Computed values

| crystal | symmetry | system | method | computed widest DOS gap near the Fermi level E_F [eV] | computed HOMO-LUMO gap [eV] |
|---|---|---|---|---|---|
| tetragonal AgC2K | P4/mmm | copper-on-silver substitution, 1 out of 8 | rev-vdW-DF2 | 2.206 | 2.206 |
| monoclinic BaGeO4Sr | P21/m | lanthanum-on-barium substitution, 12.5% La doping | HSE06 | 5.133 | 0.000 |
| tetragonal H4IN | - | - | HSE06+D3 | 4.800 | 4.800 |
| monoclinic HfPtSe6Zr | Cm | - | HSE06 | 1.228 | 1.228 |